Computed values

* Mg4In4Ga [Cm]: PBEsol density of states within about 0.2 eV of the Fermi level 0.416 states/eV per atom
* Ca3FeNb2O9 [P-3m1]: r2SCAN density of states within about 0.4 eV of the Fermi level 0.148 states/eV per atom, spin polarisation near the Fermi level -92.45 %, largest spin moment on one atom 3.782 μB